Computed values

RbCdP (P-6m2), on the lattice of CsCdP | M11 | calculated band gap: 4.36 eV
HfNbCN (#187) | PBEsol | volume: 11.2 Å³ per atom